DFT results

Formula	Symmetry	Method	net spin moment [μB/atom]
Na₃Ca₂TaO₆	#70	r²SCAN+rVV10	0.00